{"formula": "tetragonal B₂NP", "sg": "P4̄m2", "case": "neutral B antisite on the P site, supercell of 64 atoms", "xc": "HSE06", "average displacement of first-nearest-neighbor atoms away from the defect site [angstrom]": -0.121, "largest displacement of a host atom [angstrom]": 0.230}
{"formula": "monoclinic Ti₄CoAl₃ (010) surface", "sg": "Cm", "case": "d_slab = 4.5 Å", "xc": "LDA", "net magnetic moment μ [μ_B/atom]": 0.2}
{"formula": "monoclinic AlInGa₂PSb₃", "sg": "Pm", "xc": "r2SCAN", "average distance from In to its 4 nearest neighbors [angstrom]": 2.720, "average distance from Al to its 4 nearest neighbors [angstrom]": 2.621}
{"formula": "trigonal ZnGeWO₆", "sg": "P3̄1c", "xc": "SevenNet-0 (machine-learned potential)", "average volume per atom [Å³ per atom]": 11}